Simulation summary

When the reaction Al(CH3)3* → Al(CH3)2* + CH3* on Mo(111) is calculated with RPBE//rev-vdW-DF2, the reaction barrier measured from the adsorbed reactant is 0.52 eV and the ETS relative to the gas-phase reactant is -1.35 eV.